First-principles data

Within r²SCAN, VCaO2 (C2/m) is found to have a calculated energy gap of 1.44 eV.
MgCo2Si (Fm-3m) was studied in HSEsol, where its calculated energy gap equals 0.00 eV.
Within WC, vanadium diarsenide (VAs2) (I4/mmm) is found to have a calculated energy gap of 0.00 eV.
HgCd4Se2Te3 (R3m) was studied in r²SCAN, where its calculated energy gap equals 0.35 eV.
Within GGA-PBEsol, FeAlCa6O2 (Fm-3m) is found to have a calculated energy gap of 0.00 eV.
ordered MoS0.5Se1.5 (P3m1) was studied in DFT-LDA, where its calculated energy gap equals 0.63 eV.
ZnPdLa (Pnma) (+2% strain along [001], no Poisson relaxation) was studied in HSE12s, where its calculated energy gap equals 0.00 eV.
Rb2SiH6 (Fm-3m) (ε_biax = -3% in the (111) plane) was studied in HSE, where its calculated energy gap equals 3.22 eV.
Experimentally, unstrained TiS2 (CdI2 type, P-3m1) has a band gap of 0.3 eV (single crystal). Within MVS, 1T-titanium disulfide (-1% [0001] uniaxial strain) is found to have a calculated energy gap of 0.21 eV.
Within r²SCAN, Ag2Sn5 (C2/m) is found to have a calculated energy gap of 0.00 eV.
Ca4Cs4AsPSb2 (Fmm2) was studied in GGA-PBEsol, where its calculated energy gap equals 1.66 eV.
Within TPSS, Pt10Mn2AsP (I4/mmm) (antiferromagnetic order between adjacent (101) planes) is found to have a calculated energy gap of 0.00 eV.